Calculated properties

TaRh7 [Fm-3m, #225] / r2SCAN / electronic density of states near the Fermi level (within about 0.4 eV) 1.001 states/eV per atom
MnNiSTe [R3m, #160] / LDA / magnetic moment 0.85 μB/atom
Ti6CN2O3 [C2/m] / MACE-MPA-0 (machine-learned potential) / lowest zone-center optical phonon frequency (negative if imaginary) 145.4 1/cm
Mo6IrPt [Pm-3, #200], neutral molybdenum vacancy, 32-atom cell, from the pure elements / PBEsol / defect formation energy 2.41 eV
BaPd2InAl [Cmme], La substituting for Ba, 1 in 6 / PBEsol / electronic density of states near the Fermi level (within about 0.4 eV) 0.545 states/eV per atom
vanadium disilicide [P3212, #153], zirconium substitutional on vanadium, 1 in 9 / r²SCAN+SOC (remark: doubtful: it includes the strain energy of another functional's geometry) / substitution energy E_sub 0.69 eV
PdAg8(110) [I4/mmm, #139], 12.1 Å film / EAM (force field) / surface energy 0.94 J m⁻²
ScSi2NbO8 [I-4, #82], bismuth substitutional on silicon (site 2 of 2), 1 in 4 / rev-vdW-DF2 (remark: doubtful: it includes the strain energy of another functional's geometry) / substitution energy E_sub 6.50 eV
Sn3Ge8Si [Pmm2, #25], neutral tin vacancy (next to 2 Si and 2 Sn), 24-atom cell, from the pure elements / LAK (remark: doubtful: it includes the strain energy of another functional's geometry) / defect formation energy 1.31 eV
Pd4Ag [R-3m, #166], neutral silver vacancy, 35-atom cell, Pd-rich / HSE06 (remark: doubtful: it includes the strain energy of another functional's geometry) / defect formation energy 0.96 eV
Ti5Al2CN2 [R-3m, #166], neutral titanium vacancy (next to 3 N), 40-atom cell / HSE06 / electronic density of states near the Fermi level (within about 0.4 eV) 0.315 states/eV per atom
PdGaAl(100) [I4mm, #107], 10.0 Å film / HSE06 / electronic density of states near the Fermi level (within about 0.2 eV) 0.200 states/eV per atom